La$_4$PN$_2$Te$_2$ (space group C2/m, No. 12) / HSE06 hybrid DFT / calculated bandgap 0.77 eV
CrFeNi6 (space group P4/mmm) / r2SCAN meta-GGA / calculated bandgap 0.00 eV
UHI2 (space group R3m) / HSE06 hybrid DFT / calculated bandgap 2.03 eV
Na2MgP2O7 (space group R32) / HSE06 hybrid DFT / calculated bandgap 6.17 eV
Ce2HfNbN5 (space group Cmc21) / HSE06 hybrid DFT / calculated bandgap 0.65 eV
YNiGa$_3$Al (space group Cmcm, No. 63) / r2SCAN meta-GGA / calculated bandgap 0.00 eV
Ag$_3$InF$_7$ (space group Cm, No. 8) / HSE06 hybrid DFT / calculated bandgap 0.47 eV
Ba2BS6 (space group P21/c) / HSE06 hybrid DFT / calculated bandgap 3.24 eV
TiF$_4$ (space group C2/c, No. 15) / r2SCAN+rVV10 / calculated bandgap 5.61 eV
Y$_5$AuZn$_2$ (space group I4/mcm, No. 140) / r2SCAN meta-GGA / calculated bandgap 0.00 eV
Na$_2$Bi$_2$PaSe$_6$ (space group C2/m, No. 12) / r2SCAN+rVV10 / calculated bandgap 0.80 eV
Sc$_4$Hf$_2$C$_3$S$_3$ (space group C2/c, No. 15) / HSE06 hybrid DFT / calculated bandgap 0.00 eV
Ca4Al2(CO3)(OH)12·5H2O (space group P1) / HSE06 hybrid DFT / calculated bandgap 6.50 eV
K4Tc2OCl10 (space group I4/mmm) / HSE06 hybrid DFT / calculated bandgap 2.98 eV
LaUO$_4$ (space group R$\bar{3}$m, No. 166) / HSE06 hybrid DFT / calculated bandgap 2.83 eV
Na2SrCoO4 (space group I-4) / r2SCAN+U / calculated bandgap 1.38 eV